Compound	Symmetry	Theory	Result
Si$_{0.375}$Ge$_{0.625}$/Ge interface (substrate: Ge(110))	-	HSE06 + SOC	electron barrier from the first layer into the second 0.0557 eV; hole barrier from the first layer into the second -0.243 eV; calculated first layer's gap 0.903 eV; calculated second layer's gap 0.716 eV
Ca$_{0.5}$Pb$_{0.5}$Zr$_{0.5}$Hf$_{0.5}$O$_{3}$/KTaO$_{3}$ interface (substrate: SrSnO$_{3}$(001))	-	a dielectric-dependent hybrid + SOC	hole barrier from the first layer into the second 0.962 eV; calculated first layer's gap 4.48 eV; calculated second layer's gap 3.66 eV
R-3m CuInO2(11-20) on F-43m GaAs(110)	-	r2SCAN+rVV10	work of separation 1.29 J/m²; shortest distance across 1.94 Å; interface dipole -0.663 eV
BaZr(BO3)2	R-3	r2SCAN meta-GGA	energy of formation -3.18 eV/atom
1L-WTeSe/1L-ZrSSe	-	HSE06 with r2SCAN's spin-orbit shift	calculated lower sheet's gap 1.38 eV; calculated upper sheet's gap 1.49 eV
hexagonal NbN(10-10)/face-centered cubic Pd(100) stack	-	r2SCAN+rVV10	work of separation 2.72 J/m²; shortest distance across 2.03 Å; contact potential 0.356 eV
tetragonal TaTe$_{4}$(100)/hexagonal HfB$_{2}$(11-20) stack	-	r2SCAN+rVV10	work of separation 1.42 J/m²; shortest distance across 2.22 Å; contact potential 0.373 eV
hexagonal MoSe$_{2}$(0001)/orthorhombic CsO(010) heterostructure	-	r2SCAN+rVV10 with HSE06 band edges	valence offset (film less substrate) -0.282 eV; conduction offset (film less substrate) -2.11 eV